Simulation summary

- fluorite-type platinum dialuminide (111): PET-MAD, on structures that it relaxed and DFT didn't (remark: on (111), with the saddle 0.40 eV below the gas) dissociative adsorption barrier of gas-phase H₂O (MLIP, on MLIP-relaxed structures) 0.00 eV